Compound  Case  Theory  Remark  Result
surface step CHOH* → CH* + OH* on silicon/titanium-terminated C54-TiSi2(131), cell axes a < b < c  -  RPBE//rev-vdW-DF2  -  ETS − EIS, with the adsorbed reactant as initial state 0.18 eV
cubic yttrium oxide  substitutional nitrogen on the oxygen site (N(O)), μ_tot(q = +4) = 1 μB, μ_tot(q = +3) = 2 μB, q = +3 in a metastable atomic configuration  r2SCAN meta-GGA  it has rearranged away from the named sites; one charge is never the lowest (negative U); a lower electronic state was found; such values missed their lab check  E_rel (q = +4, from the q = +3 geometry) 0.99 eV; mean number of phonons emitted (Huang–Rhys factor) on relaxing in charge state +4 from the charge +3 geometry 29; ħΩ (charge +4, +4/+3 configuration coordinate) 28 meV; E_rel (q = +3, from the q = +4 geometry) 1.02 eV; mean number of phonons emitted (Huang–Rhys factor) on relaxing in charge state +3 from the charge +4 geometry 29; ħΩ (charge +3, +4/+3 configuration coordinate) 29 meV